Calculated properties

## Ba2LaAcO4I2 [Amm2]
r²SCAN results
formation energy per atom: -3.1 eV per atom

## β-InSe, ultrathin sheet, 1 layer thick
r2SCAN+rVV10 results
average electron effective mass: 0.20 m_0

## Sc2Zr3N4 [P-3m1], (10-10) face, 8.3 Å thin film
r²SCAN results
N(E) within ~0.2 eV of EF: 0.477 states/eV per atom

## FePd7 [Fmmm], Ni substituting for Pd (next to 12 Pd), 1 in 28
r2SCAN+rVV10 results
N(E) within ~0.4 eV of EF: 0.859 states/eV per atom
spin polarization near EF: -37.15 %
total spin magnetic moment of the cell: 24.11 μ_B
largest atomic spin magnetic moment: 3.601 μ_B

## BeZn4S5 [I-4m2]
GGA-PBEsol results
V/N: 18 Å3/atom

## Ga5P2AsSb2 [C2], neutral Ga vacancy (site 3 of 5), 30-atom cell
DFT-LDA results
calculated energy gap between occupied and unoccupied states: 0.000 eV

## CsMo3S3 [P63/m], (0001) face, 8.8 Å thin film
PET-MAD-S 1.6 (machine-learned potential) results
surface formation energy: 0.9 J/m²

## TiIrGe [P63/mmc]
HSEsol results
N(E) within ~0.4 eV of EF: 0.445 states/eV per atom

## NaAgC2 [P4/mmm]
GGA-PBEsol results
εs: 6

## β-Mn-type Pd3Ag2S
PET-OMAD-S (machine-learned potential) results
lowest zone-center optical phonon frequency (negative if imaginary): 52.88 1/cm

## Cr2WMoC4 [Pmm2], Mn substituting for Cr (site 2 of 2), 1 in 8
r²SCAN results
N(E) within ~0.4 eV of EF: 0.266 states/eV per atom

## Pd9GaSn2 [P4/mmm]
r²SCAN results
N(E) within ~0.4 eV of EF: 0.604 states/eV per atom